Simulation summary

trigonal B$_{3}$AlNAs$_{3}$ (P3m1, no. 156) was studied in PBEsol, where its density of states within about 0.2 eV of the Fermi energy equals 0.270 states/eV per atom.

rhombohedral intermetallic Ca$_{2}$ReRh$_{3}$ (R$\bar{3}$m, no. 166) was studied in PBEsol, where its density of states within about 0.2 eV of the Fermi energy equals 0.542 states/eV per atom.

Within PBEsol, LuCu2Si (Cmcm) is found to have a density of states within about 0.2 eV of the Fermi energy of 0.420 states/eV per atom.

SrVS3 (Cmc21) was studied in PBEsol, where its density of states within about 0.2 eV of the Fermi energy equals 0.539 states/eV per atom, its spin polarization around the Fermi energy equals 75.44 % and its maximum local spin moment equals 0.552 μB.

trigonal V$_{2}$CrRuN$_{4}$ (vanadium chromium ruthenium nitride) (P3m1, no. 156) (-3.6% uniaxial deformation along [1$\bar{1}$00], cell otherwise fixed) was studied in r2SCAN-L, where its density of states within about 0.2 eV of the Fermi energy equals 0.594 states/eV per atom.

trigonal intermetallic Rh$_{2}$Mg$_{2}$Sn (P$\bar{3}$m1, no. 164) was studied in r2SCAN+SOC, where its density of states within about 0.2 eV of the Fermi energy equals 0.424 states/eV per atom.

Within PBEsol, orthorhombic intermetallic Ta$_{5}$Mo (Cmmm, no. 65) (at p = 16 GPa) is found to have a density of states within about 0.2 eV of the Fermi energy of 1.036 states/eV per atom.

Within rVV10, trigonal Mn$_{2}$Rh$_{3}$Ge (manganese rhodium germanide) (P$\bar{3}$m1, no. 164) (at p = 9 GPa) is found to have a density of states within about 0.2 eV of the Fermi energy of 0.312 states/eV per atom, a spin polarization around the Fermi energy of 61.02 %, a maximum local spin moment of 3.619 μB and an atomic orbital magnetic moment (most magnetic element) of 0.026 μB.

Mn2FeCoN4 (I-4) was studied in WC, where its density of states within about 0.2 eV of the Fermi energy equals 0.885 states/eV per atom.

Within r2SCAN, orthorhombic Ni$_{3}$Se$_{2}$ (nickel selenide) (Cmcm, no. 63) (with the lattice vectors of Ni$_{3}$S$_{2}$) is found to have a density of states within about 0.2 eV of the Fermi energy of 0.628 states/eV per atom.

Within LDA, cubic intermetallic NbCu$_{2}$Al (Fm$\bar{3}$m, no. 225) is found to have a density of states within about 0.2 eV of the Fermi energy of 0.707 states/eV per atom and an avg. Fermi velocity v$_{F}$ of 3.077 10⁵ m/s.

Au3Cd (I4/mmm) (+2% uniaxial strain along [110]) was studied in r2SCAN, where its density of states within about 0.2 eV of the Fermi energy equals 0.276 states/eV per atom, its avg. Fermi velocity v$_{F}$ equals 13.92 10⁵ m/s, its energy relative to the unstrained structure equals 1.239 meV per atom and its uniaxial stress (+ tensile, − compressive) equals 0.913 GPa.

Within vdW-DF-cx, tetragonal intermetallic ScRhPtSn (I$\bar{4}$m2, no. 119) (biaxially strained by +4.5% in the (110) plane, cell otherwise fixed) is found to have a density of states within about 0.2 eV of the Fermi energy of 0.570 states/eV per atom and an avg. Fermi velocity v$_{F}$ of 2.523 10⁵ m/s.

Within WC, cubic intermetallic MgLa$_{3}$Ru (Pm$\bar{3}$m, no. 221) (with the lattice vectors of MgLa$_{3}$Fe) is found to have a density of states within about 0.2 eV of the Fermi energy of 0.973 states/eV per atom.

Within LDA, hexagonal BaAg$_{2}$Si (barium silver silicide) (P6$_{3}$/mmc, no. 194) is found to have a density of states within about 0.2 eV of the Fermi energy of 0.433 states/eV per atom.

Within HSE06, L10 AuCu (P4/mmm) (remark: doubtful: it relaxed to a cell whose proportions differ from the given one's by over 8%) is found to have a density of states within about 0.2 eV of the Fermi energy of 0.188 states/eV per atom and an avg. Fermi velocity v$_{F}$ of 13.35 10⁵ m/s.